Hf0.5Zr0.5O2:Sr (3.12 cat%) in the monoclinic P21/c phase with compensating V_O on 1.56% of sites, on a (001) polar-phase template at +1% epitaxial strain, in its own energetically favored orientation, one Zr16Hf15SrO63 quasirandom configuration by r2SCAN+rVV10 -> mean Born effective charge of Sr 2.66 e, mean Born effective charge of Hf 5.15 e, mean Born effective charge of Zr 5.22 e, mean Born effective charge of O -2.59 e